Simulation summary

| Compound | Space group | Case | Functional | Result |
|---|---|---|---|---|
| orthorhombic SrCuO₂ | - | +2.25% shear deformation between [001] and [100] | PET-OMAD-S (machine-learned potential) | strain energy E_s 0.719 meV/atom; shear stress 0.723 GPa |
| rhombohedral NiPbH₆ | R3̄m, No. 166 | (101̄0) plane strained biaxially by +2.4%, remaining dimensions unchanged | DFT-r2SCAN | strain energy E_s 2.940 meV/atom; mean in-plane normal stress in the tension-positive convention 2.378 GPa |
| trigonal Sb₄S₃Se₂Te | P3m1, No. 156 | [11̄00] axis strained uniaxially by +0.75% | rev-vdW-DF2 | strain energy E_s 0.295 meV/atom; σ_uniaxial (tensile > 0) 0.476 GPa |
| tetragonal NiIn₅ | I4/mcm, No. 140 | (001) biaxial strain, ε = +0.75% | PET-OMat-S (machine-learned potential) | strain energy E_s 0.482 meV/atom; mean in-plane normal stress in the tension-positive convention 0.422 GPa |
| triclinic Si₆CSn₄Ge | P1, No. 1 | (010) plane strained biaxially by -1.5%, remaining dimensions unchanged | DFT-r2SCAN | strain energy E_s 6.226 meV/atom; mean in-plane normal stress in the tension-positive convention -3.075 GPa |
| tetragonal GaAl₄N₂P₃ | I4̄m2, No. 119 | [001] axis strained uniaxially by +1% | TM | strain energy E_s 0.370 meV/atom; σ_uniaxial (tensile > 0) 0.759 GPa |
| rhombohedral SnGeSeTe | R3m, No. 160 | [0001] axis strained uniaxially by +2% | DFT (LDA) | strain energy E_s 1.289 meV/atom; σ_uniaxial (tensile > 0) 0.771 GPa |
| tetragonal Cu₂CdSnTe₄ | I4̄2m, No. 121 | [100] axis strained uniaxially by +1.5% | DFT-PBEsol | strain energy E_s 0.686 meV/atom; σ_uniaxial (tensile > 0) 0.525 GPa |
| β-mercury sulfide | F4̄3m, No. 216 | (001) biaxial strain, ε = +1.5% | MS2 | strain energy E_s 1.178 meV/atom; mean in-plane normal stress in the tension-positive convention 0.529 GPa |
| Na2ZrSeO6 | R-3 | -1% biaxial strain in the (0001) plane | PET-OMat-S (machine-learned potential) | strain energy E_s 2.034 meV/atom; mean in-plane normal stress in the tension-positive convention -2.884 GPa |
| quartz-type germanium dioxide | - | [11̄00] axis strained uniaxially by -0.75% | rigid-ion Morse (force field) | strain energy E_s 0.117 meV/atom; σ_uniaxial (tensile > 0) -0.342 GPa |
| orthorhombic CuC₂N₃ (copper(I) dicyanamide) | Pnma, No. 62 | (001) biaxial strain, ε = -1% | DFT-PBEsol | strain energy E_s 0.439 meV/atom; mean in-plane normal stress in the tension-positive convention -0.286 GPa |
| Mn2Co3Al | Cmmm | +0.5% uniaxial strain along [001] | PET-OMat-S (machine-learned potential) | strain energy E_s 0.150 meV/atom; σ_uniaxial (tensile > 0) 0.813 GPa |
| alpha-TeO2 | P41212 | +3% biaxial strain in the (001) plane | PET-OMat-S (machine-learned potential) | strain energy E_s 5.112 meV/atom; mean in-plane normal stress in the tension-positive convention 1.555 GPa |
| Mo7Co6 | R-3m | +4.5% uniaxial strain along [1-100] | EAM (force field) | strain energy E_s 20.85 meV/atom; σ_uniaxial (tensile > 0) 10.74 GPa |
| trigonal Na₂BePbP₂ | P3m1, No. 156 | (0001) biaxial strain, ε = -2% | DFT (LDA) | strain energy E_s 7.703 meV/atom; mean in-plane normal stress in the tension-positive convention -3.070 GPa |